Calculated properties

compound, symmetry, functional, result
AlSnSe, #166, r²SCAN+rVV10, hyperbolic window width 0.20 eV; interband ε2 averaged over 800–2500 nm 3.3
RaSrAmSbO6, P-1, DFT (r2SCAN), absolute difference between majority- and minority-spin VBM energies 2.52 eV; energy of the other spin channel's band edge above the conduction band minimum 1.39 eV